GaN, Mn dopant on a Ga site adjacent to an In dopant on a Ga site, charge 0, spin 2, about Cs symmetry, nucleus: Ga with 4 N at 1.92 to 1.96 Å, 3.22 Å from the atom with the most spin, mean of 2 alike by HSE06 => quadrupole coupling eQVzz/h of ⁶⁹Ga 3.26 MHz, field-gradient asymmetry η 0.67, net spin on the atom (in its Voronoi cell) 0.012 electrons, net s spin on the atom (in its PAW sphere) 0.003 electrons, net p spin on the atom (in its PAW sphere) 0.005 electrons, net d spin on the atom (in its PAW sphere) 0.003 electrons
β-Ga2O3 [C2/m], As on Ga's site, charge +1, spin 1/2, on the Ga site with 4 O at a mean 1.84 Å, about Cs symmetry, nucleus: Ga with 4 O at 1.83 to 1.86 Å, 5.89 Å from the atom with the most spin by DD-PBE0 on HSE06 geometries (remark: this charge is never the stable one) => quadrupole coupling eQVzz/h of ⁶⁹Ga 14.3 MHz, net spin on the atom (in its Voronoi cell) 0.002 electrons